Simulation summary

Bi3GaS3Te3 in Pm, No. 6, -1.2% biaxial strain in the (001) plane by rev-vdW-DF2 -> volume 29.3 Å³/atom
Ag2CuInS4 in I-42m, +0.8% biaxial strain in the (001) plane by r2SCAN-L (remark: doubtful: the average over energy may be far from the value at the Fermi level itself, and can even change the other way) -> density of states within about 0.2 eV of the Fermi level 0.741 states/eV per atom
Mg3Pt2Ga4 in C2/m by BEEF-vdW -> formation energy -0.51 eV/atom
chalcopyrite CdSnAs2, +3% biaxial strain in the (001) plane by DFT (r2SCAN) -> strain normal to the (001) plane -3.604 %